Computed values

We ran PET-OMat-S (machine-learned potential) on indium at the zinc position (site 2 of 2) in ordered Cd0.25Zn0.75Se [Pmm2, #25] (1/12 substitution) and found that its substitution energy is 0.84 eV. We ran r2SCAN meta-GGA on F substituting for O in BNbO4 [F-43m] (1 in 16) and found that its lattice constant a is 7.544 Å, its mean distance from the doped site to its nearest neighbour is 1.865 Å and its change in volume per atom is -2.088 %. We ran r2SCAN meta-GGA on Zn substituting for Pd (next to 4 Hf and 8 Pd) in HfPd6Al [P4/mmm] (1 in 24) and found that its lattice constant a is 3.971 Å, its lattice constant c is 7.676 Å, its mean distance from the doped site to its 12 nearest neighbours is 2.786 Å and its change in volume per atom is -0.182 %. When the (110) surface of ZrNH [F-43m] (8.8 Å film) is calculated with r²SCAN+SOC, the electron affinity is 2.82 eV. When Mo2RhCo [Pmmm, #47] is calculated with GGA-PBEsol, the lattice constant a is 2.676 Å, the lattice constant b is 3.769 Å, the lattice constant c is 5.324 Å, the density is 10.94 g/cm³, the mean distance to the nearest neighbour is 2.605 Å and the mean distance from Mo to its 12 nearest neighbours is 2.668 Å. When the (11-20) facet of ordered K1.5Na1.5Bi [P3m1, #156] (8.4 Å thick) is calculated with r²SCAN+SOC (remark: doubtful: it includes the strain energy of another functional's geometry), the surface energy is 0.31 J/m². We ran GGA-PBEsol on Mn substituting for Co (next to 6 Ge and 3 Hf) in HfCoGe [P-62c] (1 in 12) and found that its lattice constant a is 6.728 Å, its lattice constant c is 6.751 Å, its mean distance from the doped site to its 9 nearest neighbours is 2.542 Å and its change in volume per atom is 0.310 %. We ran HSE06 hybrid DFT on a nanosheet of GeO (germanium monoxide) [Imm2, #44] (1 monolayer) and found that its mean electron effective mass is 0.58 electron masses. We ran GGA-PBEsol on Sc2Ge [P4/nmm, #129] and found that its density of states within about 0.4 eV of the Fermi level is 0.921 states/eV per atom. When Ga2Al2BN5 [Imm2, #44] is calculated with HSE06 hybrid DFT, the theoretical widest gap near the Fermi level is 4.239 eV and the theoretical gap between filled and empty levels is 4.239 eV. We ran r2SCAN meta-GGA on the (101) surface of ZnIn8 [I4/mmm] (8.2 Å film) (remark: doubtful: it includes the strain energy of another functional's geometry) and found that its surface energy is 0.34 J/m². When a neutral germanium monovacancy (site 5 of 7) in Ge7S3Se4 [Cm, #8] (42-site supercell, all Δμ = 0 relative to the elemental phases) is calculated with HSE06 hybrid DFT (remark: doubtful: it includes the strain energy of another functional's geometry), the formation energy is -0.19 eV. When the (10-10) facet of Ba2CuZn [P6_3/mmc, #194] (7.7 Å thick) is calculated with r2SCAN meta-GGA, the surface energy is 0.59 J/m². We ran r²SCAN+D3(BJ) on Al2InGaTe2Se2 [Pm, #6] and found that its hole mass (harmonic mean over directions) is 0.360 m_e and its energy of mixing from In3GaTe2Se2 and Al3GaTe2Se2 in the R3m structure is -11.12 meV/atom. When the (110) surface of Ti2Ni2AlBi [I-42d] (10.3 Å film) is calculated with HSE06 hybrid DFT, the theoretical smallest direct gap is 0.434 eV. When the (0001) surface of CoTiO3 [R-3] (13.8 Å film) is calculated with GGA-PBEsol, the surface energy is 0.91 J/m².